Task: estimate the RPBE on r2SCAN geometries result for Y diffusion via vacancies in divanadium nitride (P-31m) (replacing vanadium, with a vanadium-site vacancy as its partner) (remark: the same calculation in r2SCAN missed its lab check).
Answer: E_a for diffusion at constant c_v 2.05 eV